## FeB2 (No. 194)
r2SCAN meta-GGA results
log moment slope with log volume: 4.21
hydrostatic bulk modulus: 258 GPa

## CoRh (No. 187)
r2SCAN meta-GGA results
log moment slope with log volume: 0.69
hydrostatic bulk modulus: 240 GPa

## La2IrS5 (No. 55)
r2SCAN meta-GGA results
log moment slope with log volume: 3.60
hydrostatic bulk modulus: 78.6 GPa

## Hf3Fe8Sn (No. 160)
r2SCAN meta-GGA results
log moment slope with log volume: 1.01
hydrostatic bulk modulus: 154 GPa

## SrZnCo2F8 (No. 10)
r2SCAN+U results
log moment slope with log volume: 0.01
hydrostatic bulk modulus: 58.7 GPa

## Y2GaGe (No. 38)
r2SCAN meta-GGA results
log moment slope with log volume: -0.46
hydrostatic bulk modulus: 79.7 GPa

## Fe3Co (No. 139)
r2SCAN meta-GGA results
log moment slope with log volume: 0.41
hydrostatic bulk modulus: 200 GPa

## MnCo5Ga6 (No. 71)
r2SCAN meta-GGA results
log moment slope with log volume: 1.19
hydrostatic bulk modulus: 165 GPa